[r2SCAN+U] monoclinic zinc cobalt hafnium oxide (ZnCo2HfO6) (No. 5): magnetic moment = 0.00 Bohr magnetons per atom
[r2SCAN+U] monoclinic copper nickel oxide (Cu3NiO6) (No. 11): theoretical density = 5.55 g/cm^3, ΔE vs. competing phases = 87 meV per atom, total density of states (TDOS) at E_F = 0.21 per eV per atom
[r2SCAN+rVV10] (211)-oriented tetragonal Ga2Co2Fe2NbZr surface (No. 115): specific surface energy = 2.59 J m⁻²
[r2SCAN+rVV10] triclinic GeSb2Se5 (No. 2): theoretical density = 5.28 g/cm^3, ΔE vs. competing phases = 5 meV per atom, E_coh per atom = 3.18 eV atom⁻¹
[r2SCAN meta-GGA] Li3O2 (P63/mmc): theoretical density = 1.89 g/cm^3, ΔE vs. competing phases = 198 meV per atom, E_coh per atom = 3.69 eV atom⁻¹, total density of states (TDOS) at E_F = 0.35 per eV per atom
[r2SCAN+U] triclinic copper iron hafnium oxide (CuFeHf2O6) (No. 2): theoretical density = 7.89 g/cm^3, ΔE vs. competing phases = 75 meV per atom
[r2SCAN meta-GGA] LiSiON (Pca21), (010) surface: ionisation energy = 5.89 eV
[r2SCAN meta-GGA] tetragonal copper manganese iron oxide (CuMnFeO4) (No. 91), (103) surface plane (remark: may be polar): specific surface energy = 1.18 J m⁻²
[r2SCAN+rVV10] monoclinic copper tantalum fluoride (CuTaF8) (No. 14): computed band gap = 1.94 eV
[r2SCAN meta-GGA] hexagonal titanium chromium cobalt silicide (Ti3CrCo4Si4) (No. 189): V/N = 12.6 Å³ per atom
[r2SCAN meta-GGA] orthorhombic thulium(III) sulfide (No. 62) (remark: 4f moments left out): magnetic moment = 0.00 Bohr magnetons per atom
[r2SCAN meta-GGA] Al2CO (R-3m): formation energy = -1.42 eV atom⁻¹